Computed values

H-passivated Si(111) (one H per top Si) after 5.2 per nm² of H-to-Cl exchange, one impact of a neutral 50 eV Ar atom, incident along the normal, on a line that passes 1.16 Å from Cl 2.0 Å above the top and 1.16 Å from Si 0.1 Å below the top, slab at 0 K, depths below the host's highest atom, negative above it by r2SCAN molecular dynamics (remark: one trajectory, not a mean) => kinetic energy of the impinging particle at a simulation time of 0.8 fs 50.01 eV, kinetic energy of the impinging particle at a simulation time of 5 fs 49.94 eV, kinetic energy of the impinging particle at a simulation time of 9.2 fs 49.15 eV, kinetic energy of the impinging particle at a simulation time of 13.5 fs 44.87 eV, kinetic energy of the impinging particle at a simulation time of 18.1 fs 34.65 eV, kinetic energy of the impinging particle at a simulation time of 19.1 fs 32.79 eV
α-quartz SiO2(0001) with 9.7 geminal silanols per nm² plus 2.8 HF per nm², one impact of a neutral 50 eV Ar atom, incident along the normal, on a line that passes 1.49 Å from H 2.4 Å above the top and 1.65 Å from O 1.6 Å above the top, slab at 0 K, at the moment of the greatest force on the projectile by r2SCAN molecular dynamics (remark: the total energy wasn't well conserved; one trajectory, not a mean) => kinetic energy carried by the projectile 18.57 eV
rearranged form of bare β-Si3N4(0001), one impact of a neutral 75 eV Ar atom, incident along the normal, aimed at a point 0.1 Å from the highest Si atom, on a line that passes 0.10 Å from Si 0.6 Å below the top and 1.66 Å from N at the top, slab at 0 K, depths below the host's highest atom, negative above it by r2SCAN molecular dynamics (remark: one trajectory, not a mean) => kinetic energy of the impinging particle at a simulation time of 0.7 fs 75.02 eV, kinetic energy of the impinging particle at a simulation time of 4.1 fs 74.94 eV, kinetic energy of the impinging particle at a simulation time of 7.5 fs 74.17 eV, kinetic energy of the impinging particle at a simulation time of 11 fs 69.97 eV, kinetic energy of the impinging particle at a simulation time of 14.7 fs 39.12 eV, kinetic energy of the impinging particle at a simulation time of 15.7 fs 24.77 eV